DFT results

Task: estimate the SOGGA result for GaAl2P3 [I-4m2] (+2.4% uniaxial strain along [001]).
Answer: energy relative to the unstrained cell 3.121 meV/atom and uniaxial stress, positive in tension 2.158 GPa

Q: What does DFT-PBEsol give for CdSiPBi [I212121] (+1.2% uniaxial strain along [010])?
A: The energy relative to the unstrained cell is 0.560 meV/atom and the uniaxial stress, positive in tension is 0.577 GPa.

Task: estimate the MACE-MPA-0 (machine-learned potential) result for InAl₄P₄As [R3m] (under uniaxial strain of +2% in the [11̄00] direction).
Answer: energy relative to the unstrained cell 2.992 meV/atom and uniaxial stress, positive in tension 2.163 GPa

Task: estimate the MEAM (force field) result for FeCo4Mn [P6/mmm] (-2.4% uniaxial strain along [0001]).
Answer: energy relative to the unstrained cell 6.131 meV/atom and uniaxial stress, positive in tension -7.450 GPa

Q: What does r2SCAN+D4 give for SrCu2O2 [I41/amd] (+2% uniaxial strain along [001], other dimensions held)?
A: The energy relative to the unstrained cell is 3.669 meV/atom and the uniaxial stress, positive in tension is 3.915 GPa.

Task: estimate the r2SCAN+D4 result for BiSbSTeSe [Cm] (ε_biax = +1% in the (100) plane).
Answer: energy relative to the unstrained cell 1.342 meV/atom and mean in-plane stress, positive in tension 0.702 GPa

Q: What does MS0 give for Ga₂AlP₂As [P3m1] (ε_biax = +3.6% in the (0001) plane)?
A: The energy relative to the unstrained cell is 26.02 meV/atom and the mean in-plane stress, positive in tension is 5.829 GPa.

Task: estimate the rVV10 result for Sn2Ge2Se3Te [Pm] (+3% uniaxial strain along [010]).
Answer: energy relative to the unstrained cell 2.978 meV/atom and uniaxial stress, positive in tension 1.105 GPa

Task: estimate the DFT (LDA) result for MgCdTe₂ [P4̄m2] (ε_biax = +3% in the (001) plane).
Answer: energy relative to the unstrained cell 6.876 meV/atom and mean in-plane stress, positive in tension 1.103 GPa

Task: estimate the DFT-r2SCAN result for thortveitite-type indium disilicate (under uniaxial strain of -1% in the [001] direction).
Answer: energy relative to the unstrained cell 0.574 meV/atom and uniaxial stress, positive in tension -1.524 GPa

Q: What does MS-B86bl give for ScAlPAs [R3m] (ε_biax = -0.5% in the (112̄0) plane)?
A: The energy relative to the unstrained cell is 0.456 meV/atom and the mean in-plane stress, positive in tension is -0.573 GPa.

Task: estimate the DFT-PBEsol result for PbFCl-type BaFCl ([001]–[110] shear strain: +1.2%).
Answer: energy relative to the unstrained cell 0.208 meV/atom and shear stress 0.246 GPa

Q: What does DFT-r2SCAN give for Cd₃Hg₂S₅ [R3m] (under uniaxial strain of -1% in the [0001] direction)?
A: The energy relative to the unstrained cell is 0.509 meV/atom and the uniaxial stress, positive in tension is -0.633 GPa.

Task: estimate the PET-OMat-S (machine-learned potential) result for ScHfZr₃ [Cm] ((001) in-plane biaxial strain of +2.4%, no out-of-plane cell relaxation).
Answer: energy relative to the unstrained cell 14.10 meV/atom and mean in-plane stress, positive in tension 3.925 GPa

Q: What does PET-MAD-S 1.6 (machine-learned potential) give for alumina (Al₂O₃) [R3m] (ε_biax = +1.5% in the (0001) plane)?
A: The energy relative to the unstrained cell is 7.148 meV/atom and the mean in-plane stress, positive in tension is 8.140 GPa.

Q: What does DFT (LDA) give for Al₄N₃P [P4̄3m] (ε_biax = +2.25% in the (001) plane)?
A: The energy relative to the unstrained cell is 8.029 meV/atom and the mean in-plane stress, positive in tension is 4.642 GPa.